pseudowollastonite-type barium metagermanate (C2/c); hybrid DFT (HSE06); net magnetization: 0.00 μB/atom
rhombohedral Cu₃TaO₄ (R3̄); DFT (r2SCAN); net magnetization: 0.00 μB/atom
tetragonal BaMnCuAsTe (P4/nmm); r2SCAN+rVV10; net magnetization: 0.00 μB/atom
tetragonal Ti₄VN₄ (I4/m); DFT (r2SCAN); net magnetization: 0.15 μB/atom
tetragonal Cu₂MgGeSe₄ (I4̄); r2SCAN+rVV10; net magnetization: 0.00 μB/atom
HfMnNiZn2Ge4 (P-4m2); DFT (r2SCAN); net magnetization: 0.00 μB/atom
monoclinic Bi₃GaTe₆ (P2₁/c); DFT (r2SCAN); net magnetization: 0.00 μB/atom
hexagonal TiAlAs₂ (P6₃/mmc); r2SCAN+rVV10; net magnetization: 0.00 μB/atom